Computed values

Formula  System  Theory  Remark  Result
a-InZnO (In:Zn = 5:1)  In atom (bonded to 6 O; 3.04 Å from the defect) at interstitial H (charge +1; as a hydroxyl; nearest metals Zn at 2.4 Å, In at 2.6 Å, In at 2.7 Å, In at 3.0 Å and In at 3.1 Å)  HSE06 on r2SCAN geometries  such values missed their lab check, which had only other elements; a learned potential made the glass  nuclear quadrupole interaction constant C_Q(¹¹⁵In) 146 MHz
a-InGaO (In:Ga = 2:1)  In atom (bonded to 6 O; to 5 O without the defect; 2.55 Å from the defect) at interstitial H (charge -1; as a hydroxyl; nearest metals In at 2.4 Å, In at 2.5 Å, In at 2.5 Å, In at 2.6 Å and Ga at 3.0 Å)  DFT (r2SCAN)  such values missed their lab check, which had only other elements; a learned potential made the glass; metals trap two of the electrons, and in HSE06 such forms are almost never as stable as charge +1; includes a lasting rearrangement of the glass  nuclear quadrupole interaction constant C_Q(¹¹⁵In) 114 MHz; η_Q 0.78
a-InZnO (In:Zn = 2:1)  In atom (bonded to 4 O at 2.03 to 2.09 Å), defect-free, quenched sample 8  LAK on r2SCAN geometries  such values missed their lab check, which had only other elements; a learned potential made the glass  nuclear quadrupole interaction constant C_Q(¹¹⁵In) 239 MHz